{"compound": "GeSi₃C₃Sn", "space_group": "P3m1", "method": "DFT-LDA", "formation energy [eV per atom]": 0.40}
{"compound": "NbZrSi₂O₈", "space_group": "I4̄m2", "method": "GGA-PBE", "formation energy [eV per atom]": -2.82}